Computed values

Within r²SCAN+rVV10, HfO2:Al,Mo (12.5 and 6.25 cat%, respectively) in the monoclinic P21/c phase (unstressed, disorder represented by a single Hf26Al4Mo2O64 quasirandom cell) is found to have a mean Bader charge of Al of 2.59 e, a mean Bader charge of Hf of 2.72 e, a mean Bader charge of Mo of 2.84 e and a mean Bader charge of O of -1.36 e.

Within r²SCAN+rVV10, layered hexagonal AlN alloyed with Zn and Hf (16.7% and 16.7% of the cation sublattice, respectively), flat layers imposed (0% biaxial strain relative to the wurtzite phase's (0001) plane, one Al32Zn8Hf8N48 SQS cell) is found to have a mean Bader charge of Al of 2.52 e, a mean Bader charge of Zn of 1.11 e, a mean Bader charge of Hf of 2.33 e and a mean Bader charge of N of -2.25 e.